First-principles data

C$_{26}$H$_{24}$CdF$_2$N$_8$O$_{10}$ (P-1, No. 2) by r2SCAN+rVV10 -> theoretical least direct gap 3.36 eV